Formula	Space group	System	Functional	Remark	Result
Mg₅CaSe₆	C2/m, no. 12	neutral Ca antisite on the Mg site (CaMg) (site 2 of 3), relative to the pure elements, supercell of 36 atoms	DFT-PBEsol	-	formation enthalpy -1.45 eV
Pt₂ZrS₂Te₄	P3m1, no. 156	-	r2SCAN+rVV10	-	unit cell dimension a 3.845 angstrom; unit cell dimension c 17.08 angstrom
Al₇Cu₂Ag₅	P6̄m2, no. 187	Si-for-Al substitution (SiAl) (site 1 of 4), 14.3% Si doping	DFT-PBEsol	doubtful: the cells may differ in a second way, such as a distortion that only some of them made, so their differences needn't come from the stated change	D(E) averaged from about 0.4 eV below to about 0.4 eV above EF 0.254 states/eV per atom
Al₃In₂Sc₃N₈	P3m1, no. 156	neutral In vacancy (VIn) (site 1 of 2), simulation box of 48 atoms	DFT-HSE06	-	computed widest band gap in the vicinity of the Fermi level 1.097 eV; computed energy gap between occupied and unoccupied states 0.607 eV; total magnetization of the cell 3 μ_B; highest spin moment of any atom 0.601 μ_B
Ti4Hf2Ir4Co2AlGa3	Fmm2	-	DFT-r2SCAN	-	atomic volume 14.9 Å3/atom
AuSn4Sb	C2/c	(001) surface, 5.9 Å film	HISS	doubtful: it includes the strain energy of another functional's geometry	surface energy γ 0.24 J/m2
B₃PAsSb	Cm, no. 8	(010) face, film thickness 5.1 Å	DFT-HSE06	-	computed VBM–CBM gap 0.00 eV
Ru₂Si	Pnma, no. 62	(010) face, film thickness 6.0 Å	DFT-r2SCAN	-	D(E) averaged from about 0.2 eV below to about 0.2 eV above EF 0.919 states/eV per atom